DFT results

ordered Mg0.5Cd0.5Cl2 (P2/m, monoclinic) | PBEsol+D3 (remark: doubtful) | m$_h$* (harmonic average over directions) 1.481 m₀
NaAs (#19), at 3 GPa | DFT (LDA) | m$_h$* (harmonic average over directions) 0.575 m₀
Al$_5$P$_2$As$_3$ (#160), +0.5% biaxial strain in the (0001) plane | DFT (PBE) | m$_h$* (harmonic average over directions) 0.279 m₀ | ΔE vs. the undeformed cell 0.513 meV/atom | ⟨σ$_∥$⟩ (tension positive) 0.789 GPa
CdSn$_5$S$_6$ (#6), +1.5% biaxial strain in the (010) plane | DFT (r2SCAN) | m$_h$* (harmonic average over directions) 0.395 m₀
Y$_2$GaInN$_4$ (#8) | DFT (LDA) (remark: doubtful) | m$_h$* (harmonic average over directions) 0.546 m₀
Sb$_2$Se$_3$, two-dimensional (2D) nanosheet | DFT (LDA) (remark: doubtful) | m$_h$* (harmonic average over directions) 0.534 m₀
HfGeSi$_2$O$_8$ (#71), on the lattice of HfSnSi2O8 | PBEsol+U | m$_h$* (harmonic average over directions) 1.580 m₀
Y2O3 (P-421c), +2.4% biaxial strain in the (110) plane, other dimensions held | DFT (PBEsol) (remark: doubtful) | m$_h$* (harmonic average over directions) 3.308 m₀
MgZnO$_2$ (#166), +1% biaxial strain in the (0001) plane | DFT (PBE) (remark: doubtful) | m$_h$* (harmonic average over directions) 1.127 m₀
BaSnZrTiO6 (F-43m) | DFT (LDA) | m$_h$* (harmonic average over directions) 0.819 m₀
WMo$_3$S$_8$ (#25) | PBE+D3(BJ) | m$_h$* (harmonic average over directions) 0.701 m₀
TiWO$_5$ (#6), at 5 GPa | DFT (PBE) | m$_h$* (harmonic average over directions) 1.836 m₀
elpasolite (K$_2$NaAlF$_6$) | DFT (PBEsol) (remark: doubtful) | m$_h$* (harmonic average over directions) 3.760 m₀
MgCo$_2$O$_4$ (#59) | r²SCAN+rVV10 (remark: doubtful) | m$_h$* (harmonic average over directions) 3.300 m₀
ZrSi$_4$C$_5$ (#160) | DFT (PBEsol) (remark: doubtful) | m$_h$* (harmonic average over directions) 0.812 m₀
YGaAl$_2$N$_4$ (#111) | TPSS | m$_h$* (harmonic average over directions) 1.520 m₀
Sn$_5$Ge$_3$O$_8$ (#8) | vdW-DF-C09 (remark: doubtful) | m$_h$* (harmonic average over directions) 2.688 m₀
Ba$_3$ZrTi$_2$O$_9$ (#38) | DFT (PBE) | m$_h$* (harmonic average over directions) 1.481 m₀
Cs$_2$SrV$_4$O$_{12}$ (#123) | DFT (r2SCAN) | m$_h$* (harmonic average over directions) 2.829 m₀
antifluorite K$_2$Te, +2.25% shear strain between [001] and [110] | r²SCAN+D3(BJ) (remark: doubtful) | m$_h$* (harmonic average over directions) 6.221 m₀
Mg$_4$ZnO$_5$ (#87), +2% biaxial strain in the (001) plane | revTPSS (remark: doubtful) | m$_h$* (harmonic average over directions) 2.381 m₀
Sn$_3$S$_5$Se (#156) | PBE+D3(BJ) | m$_h$* (harmonic average over directions) 0.554 m₀ | isotropic shear modulus μ (Hill approximation) 22.37 GPa | E$_{Hill}$ 55.35 GPa | elastic stiffness coefficient c$_{11}$ 121.4 GPa | elastic stiffness coefficient c$_{12}$ 32.09 GPa
chalcopyrite-type LiPN$_2$, -1% biaxial strain in the (001) plane | optB88-vdW | m$_h$* (harmonic average over directions) 1.349 m₀ | ΔE vs. the undeformed cell 1.014 meV/atom | ⟨σ$_∥$⟩ (tension positive) -1.616 GPa
InAl2GaP3Sb (P1) | vdW-DF-cx | m$_h$* (harmonic average over directions) 0.229 m₀
wurtzite AlP | PBE+D3(BJ) | m$_h$* (harmonic average over directions) 0.444 m₀
La2YAl3O9 (P-3m1) | DFT (PBE) | m$_h$* (harmonic average over directions) 0.863 m₀
Hf3ZrO8 (Cmmm), at 10 GPa | optB88-vdW (remark: doubtful) | m$_h$* (harmonic average over directions) 0.730 m₀
HfTiO$_4$ (#166) | TPSS | m$_h$* (harmonic average over directions) 0.639 m₀
Ge$_2$As$_2$Te$_5$ (#164) | rVV10 | m$_h$* (harmonic average over directions) 0.126 m₀
Al$_3$B$_4$N$_7$ (#8), at 8 GPa | DFT (LDA) | m$_h$* (harmonic average over directions) 1.069 m₀
RbSn$_2$N$_3$O$_{12}$ (#148) | DFT (PBEsol) | m$_h$* (harmonic average over directions) 2.811 m₀
Cs$_2$NaYCl$_6$ (#123), at 8 GPa | DFT (LDA) (remark: doubtful) | m$_h$* (harmonic average over directions) 2.876 m₀